crystal & space group & method & theoretical minimum direct band gap [eV] \\
\hline
SnFe$_{2}$S$_{4}$ & #79 & HSE06 & 2.18 \\
MnO & P42/mnm & r2SCAN & 0.49 \\